Within r2SCAN+rVV10, the reaction SnCl2(g) → SnCl2* (addition to dangling bonds; the Sn atom bridges the two sites) at neighbouring atoms of two dimers in one row (bare Ge and bare Ge) on clean silicon (001) surface with a 2×1 reconstruction (2.36 nm² supercell) (remark: other bonds change too; the saddle covers only part of the step; the saddle may be that of another motion) is found to have a TS bond distance Sn-Ge, shorter of the two bonds formed in the reaction of 2.72 angstrom, a TS bond distance Sn-Ge, longer of the two bonds formed in the reaction of 3.90 angstrom and a lower bound on ν_imag at the transition state of 43 cm^-1.